{"formula": "ZnO", "sg": "P4/mmm", "case": "-3% biaxial strain in the (001) plane, other dimensions held", "xc": "LDA+U", "energy relative to the unstrained cell [meV/atom]": 52.79, "mean in-plane stress, positive in tension [GPa]": -21.34}